r2SCAN predicts that a regular As-As bond near the Al2O3/As-terminated In0.5Ga0.5As(001) interface (1.2 Å into the In0.5Ga0.5As from interface 1, the upper As-terminated (001) face of In0.5Ga0.5As against Al2O3, total charge 0, reaction: among the atoms of As-As + HCl, a step that breaks As-As and As-H and forms As-As and As-H) (remark: one path at one site in one model; a more direct path may be much lower; not checked against measurements) has an ETS − EIS of 1.65 eV and an ETS − EFS of 2.43 eV.
r2SCAN+rVV10 predicts that near-interface V_O, SiO2 on Si-strained Si0.75Ge0.25(001) (0.9 Å into the Si0.75Ge0.25 from interface 1, total charge 0, reaction: Si-Si + HCl → Si-Cl + H-Si) (remark: one path at one site in one model; an end point may not be fully relaxed; more than one step, with one saddle converged; not checked against measurements) has an ETS − EIS of 0.52 eV and an ETS − EFS of 1.66 eV.